Computed values

| Formula | Space group | System | Theory | Remark | Result |
|---|---|---|---|---|---|
| WMo2Cr(110) surface | P4/mmm | 6.5 Å thick layer | r2SCAN | - | DOS within ~0.2 eV of E_F 0.878 states/eV per atom |
| MgIrZn2(100) surface | I4/mmm | 5.7 Å thick layer | PBEsol | doubtful | DOS within ~0.2 eV of E_F 0.457 states/eV per atom |
| Ca2Rh2Sb(100) surface | C2/c | 4.8 Å thick layer | PBEsol | - | DOS within ~0.2 eV of E_F 0.650 states/eV per atom |
| Zr3Ti2Ag | P4/mmm | - | PBEsol | - | DOS within ~0.2 eV of E_F 1.187 states/eV per atom |
| YPtAg(010) surface | Cmcm | 19.0 Å thick layer | rev-vdW-DF2 | - | DOS within ~0.2 eV of E_F 0.446 states/eV per atom |
| Y5Pd4In(110) surface | P4/mmm | 7.4 Å thick layer | HSE06 | doubtful | DOS within ~0.2 eV of E_F 0.497 states/eV per atom |
| V10Mn(100) surface | C2/m | 20.6 Å thick layer | OFR2 | - | DOS within ~0.2 eV of E_F 1.438 states/eV per atom |
| dicalcium cuprate (Ca2CuO3) | Immm | (100) facet, 4.8 Å thick layer | HSE06 | - | DOS within ~0.2 eV of E_F 0.253 states/eV per atom |
| W4C3 | R-3m | - | r2SCAN+rVV10 | - | DOS within ~0.2 eV of E_F 0.443 states/eV per atom |
| MgRuNiGa(110) surface | F-43m | 4.2 Å thick layer | optB86b-vdW | - | DOS within ~0.2 eV of E_F 1.284 states/eV per atom |
| Ca2Pd6Sb(001) surface | C2/m | 12.1 Å thick layer | r2SCAN | - | DOS within ~0.2 eV of E_F 0.422 states/eV per atom |
| hexagonal Ti3Sn(10-11) surface | - | 10.3 Å thick layer | r2SCAN-L | - | DOS within ~0.2 eV of E_F 1.322 states/eV per atom |
| Ni3AgSn3 | Cm | - | WC | - | DOS within ~0.2 eV of E_F 0.526 states/eV per atom |
| SrPt2GaAl | I-4m2 | - | PBEsol | - | DOS within ~0.2 eV of E_F 0.463 states/eV per atom; arithmetic mean of the Voigt and Reuss shear moduli 27.19 GPa; VRH-averaged elastic modulus E 74.99 GPa; stiffness matrix element C11 125.2 GPa; stiffness matrix element C12 83.61 GPa; stiffness matrix element C13 93.50 GPa |
| Mg2PtPd3(100) surface | Cmmm | 4.0 Å thick layer | r2SCAN | doubtful | DOS within ~0.2 eV of E_F 0.614 states/eV per atom |
| MgY4In3 | - | thin (100)-oriented layer, ~10 Å slab cut parallel to {110} of the cubic parent structure, with Ga occupying the outermost In sites | r2SCAN | - | DOS within ~0.2 eV of E_F 0.734 states/eV per atom |